{"formula": "rubidium sodium indium iodide (Rb2NaInI4)", "sg": "P2/m, No. 10", "case": "Tl_In center, on 1 of 4 sublattice sites", "xc": "DFT-LDA", "remark": "doubtful: it includes the strain energy of another functional's geometry", "substitution energy [eV]": -0.38}
{"formula": "Ca2Pt3InGa4", "sg": "P-4m2", "case": "neutral Pt vacancy (8-fold site), 30-atom cell", "xc": "r2SCAN meta-GGA", "density of states within about 0.4 eV of the Fermi level [states/eV per atom]": 0.433}